Computed values

hexagonal GaTe [P63/mmc], (0001) surface by r²SCAN+rVV10 -> γ_surf 0.1 J m-2
Ti2TaC2 [C2/c], (10-1) surface by DFT-r2SCAN -> γ_surf 2.1 J m-2
zirconium nitride (Zr5N6) [C2/m, No. 12], (131) face by DFT-r2SCAN -> γ_surf 1.3 J m-2
F7HK2Ti [P21/m, No. 11], (010) face by r²SCAN+U+rVV10 -> γ_surf 0.3 J m-2
Ba-Rh compound BaRh2 [Fd-3m, No. 227], (111) face by DFT-r2SCAN -> γ_surf 0.8 J m-2
FeO24P6Sb3 [R3, No. 146], (0001) face by r²SCAN+U (remark: may be polar) -> γ_surf 1.3 J m-2
vanadium manganese silicide (V3Mn3Si2) [R32, No. 155], (10-11) face by DFT-r2SCAN -> γ_surf 2.1 J m-2
AsBSi2 [I-42d, No. 122], (100) face by r²SCAN+rVV10 -> γ_surf 1.7 J m-2
Tm-Ni-Tl compound Tm4NiTl [F-43m, No. 216], (110) face, NM calculation by DFT-r2SCAN -> γ_surf 1.2 J m-2
half-Heusler HfNiSn [F-43m], (210) surface, no spin by DFT-r2SCAN (remark: may be polar) -> γ_surf 2.2 J m-2
CuNdOTe [P4/nmm, No. 129], (102) face by r²SCAN+rVV10 -> γ_surf 0.7 J m-2
Mg2O7Rb2Si2 [P-31m, No. 162], (0001) face by DFT-r2SCAN -> γ_surf 0.8 J m-2
Zr-Ir-In compound Zr2Ir3In2 [R3m, No. 160], (11-20) face by DFT-r2SCAN -> γ_surf 1.7 J m-2
sodium silver gallium oxide (NaAgGa2O4) [P21, No. 4], (001) face by DFT-r2SCAN -> γ_surf 1.1 J m-2
Hf2CuSi4 [Cmcm], (131) surface by DFT-r2SCAN -> γ_surf 1.9 J m-2
NaGeBO4 [I-4], (100) surface by DFT-r2SCAN -> γ_surf 1.5 J m-2
vanadyl arsenate [Cc, No. 9], (010) face by DFT-r2SCAN -> γ_surf 0.8 J m-2
Fe13Ge3 [Pm-3m], (221) surface by DFT-r2SCAN -> γ_surf 2.1 J m-2
B2 MgY, (110) face by DFT-r2SCAN -> γ_surf 1.1 J m-2
praseodymium indium nitride (Pr2InN) [Cmcm, No. 63], (041) face by DFT-r2SCAN -> γ_surf 1.0 J m-2
CaLa2O12Sr2Ti3 [P1, No. 1], (100) face by DFT-r2SCAN -> γ_surf 1.0 J m-2
Ba2YF7 [C2/c], (20-1) surface by DFT-r2SCAN -> γ_surf 0.6 J m-2
Sc-Ru-Ir compound Sc2RuIr [Fm-3m, No. 225], (331) face by DFT-r2SCAN -> γ_surf 2.3 J m-2
AgCu2SbTe4 [I-42m, No. 121], (213) face by r²SCAN+rVV10 -> γ_surf 0.5 J m-2
zinc manganite [I41/amd, No. 141], (001) face by DFT-r2SCAN (remark: may be polar) -> γ_surf 1.1 J m-2
Ba4Cl5Sb [Immm, No. 71], (011) face by DFT-r2SCAN -> γ_surf 0.2 J m-2
indium gallium telluride (In3GaTe4) [I-42m, No. 121], (100) face by r²SCAN+rVV10 -> γ_surf 0.3 J m-2
Tm-Ir-Sn compound TmIrSn [P-62m, No. 189], (11-21) face by DFT-r2SCAN -> γ_surf 1.3 J m-2
Mg-Ni-Al compound MgNiAl3 [P21/m, No. 11], (100) face, NM calculation by DFT-r2SCAN -> γ_surf 1.2 J m-2
Mn-Fe compound MnFe5 [Amm2, No. 38], (113) face by DFT-r2SCAN -> γ_surf 2.0 J m-2
iridium germanide (Ir2Ge3) [R-3c, No. 167], (01-12) face by DFT-r2SCAN -> γ_surf 1.1 J m-2
calcium titanium tin oxide (CaTi2SnO6) [Pmn21, No. 31], (110) face by DFT-r2SCAN (remark: perhaps lowered by a distortion) -> γ_surf 0.8 J m-2